DFT results

[r²SCAN] FeZr2S4 (Cm), absolute temperature 300 K: cubic-to-harmonic force ratio in percent at classical thermal displacements = 18, percent 4-phonon contribution to τ⁻¹ of heat-carrying phonons = 4, wave-like tunneling share of κ_L in percent = 1
[r²SCAN] C49 ZrSi2: a-axis thermal pressure coefficient at 300 K = 3.7 MPa/K, b-axis thermal pressure coefficient at 300 K = 2.8 MPa/K, c-axis thermal pressure coefficient at 300 K = 3.4 MPa/K
[r²SCAN] MoSBr (F-43m), absolute temperature 300 K: cubic-to-harmonic force ratio in percent at classical thermal displacements = 12, percent 4-phonon contribution to τ⁻¹ of heat-carrying phonons = 3, wave-like tunneling share of κ_L in percent = 2
[r²SCAN] ZnBe2Se3 (Cc): high-frequency edge of the phonon DOS = 549 cm⁻¹, ω_LO,max at Γ = 541 cm⁻¹, average phonon frequency = 263 cm⁻¹, Debye temperature from the mean phonon frequency = 505 K, largest gap in the phonon spectrum = 177 cm⁻¹, E_ZPE = 48.9 meV per atom